First-principles data

Crystal	Symmetry	System	Functional	Remark	CBO vs Si (HSE06, most stable facet) [eV]	HSE06 carrier barrier min(ΔE_c, ΔE_v) from Si [eV]
CaSnF6(10-10)	P-31c	against: Si	band alignment (HSE06, as a correction to r²SCAN+rVV10)	about 0.8 eV more on a face of like energy	0.04	0.04